At the PBE+D3 level, c-BN (under 2 GPa) shows a hole effective mass (harmonic mean over directions) of 0.522 mₑ. When unstrained SiC (3C, F-43m) is measured, the hole mass is 0.45 m_e. According to PBE+D2, 3C-SiC in F-43m (+1.8% shear strain between [001] and [110]) has a hole effective mass (harmonic mean over directions) of 0.518 mₑ, a strain energy E_s of 2.578 meV/atom and a shear stress of 4.449 GPa. At the LDA level, monoclinic ZrO2 in P2_1/c, No. 14 (remark: doubtful) shows a hole effective mass (harmonic mean over directions) of 2.325 mₑ. At the r2SCAN level, antifluorite Li2Se (uniaxial ε_[001] = +1.6%, ε_⊥ = 0) shows a hole effective mass (harmonic mean over directions) of 0.624 mₑ, a strain energy E_s of 0.950 meV/atom and a uniaxial stress σ (positive in tension) of 1.109 GPa.